Simulation summary

formula, symmetry, functional, volume per atom [Å³/atom]
indium aluminum phosphide InAlP2, #33, r²SCAN+rVV10, 22.8